SnZn2Te2Se2 (P2, #3), at 6 gigapascals
functional: HSE06
volume per atom: 25.6 Å3/atom

cubic perovskite FeBaO3, (111) biaxial strain, ε = +2.4%
functional: r2SCAN+SOC
DOS near E_F (about ±0.2 eV): 0.160 states/eV per atom
maximum spin magnetic moment on a single atom: 3.491 μ_B
maximum absolute m_orb over all atomic sites: 0.015 μ_B

ZnCaOS (P3m1, #156)
functional: r²SCAN
ω_max(Γ) of the simulation cell: 540.1 cm⁻¹

RhRbTe2 (R3m, #160)
functional: r²SCAN
ρ_calc: 6.223 g/cm³
mean nearest-neighbour distance: 2.930 angstrom
lattice parameter a: 4.121 angstrom
unit-cell parameter c: 24.14 angstrom
mean bond length between the Te site and its 3 nearest neighbours: 2.706 angstrom

MgHg2SeTe2 (Cm, #8)
functional: LDA
remark: doubtful: it includes the strain energy of another functional's geometry
formation energy: -0.39 eV/atom

L12 NiPt3, applied [110]–[001] shear of +2.25%
functional: PBEsol+DMFT
theoretical band-gap energy: 0.00 eV

Co6GaTi2Sc3 (Immm, #71)
functional: PET-OMat-S (machine-learned potential)
polycrystalline shear wave velocity: 2.908 km s⁻¹
elastic-constant Debye temperature T_D: 403.6 K

Y2Se3 (P-3m1)
functional: LC-ωPBE
theoretical band-gap energy: 6.34 eV